Calculated properties

We ran transition-state theory on r2SCAN+rVV10 (no better than guessing on published processes) on the initial uptake of tetrakis(dimethylamido)hafnium after the inhibitor aniline (100 Pa; a full layer wherever it stays) on bare W(110) versus AlN(0001), with NH2 on three in four of the top Al atoms and NH3 on the rest (precursor at 10 Pa) (remark: this method missed its lab check on sticking probabilities; first steps on ideal surfaces, not a film's selectivity; this approach missed its lab check on selectivity; uptake on W(110) is rough) and found that its lg of the substrate-to-substrate uptake rate ratio, W(110) divided by AlN, T = 150 °C is 4.4, its lg of the substrate-to-substrate uptake rate ratio, W(110) divided by AlN, T = 250 °C is 3.1 and its lg of the substrate-to-substrate uptake rate ratio, W(110) divided by AlN, T = 350 °C is 2.2.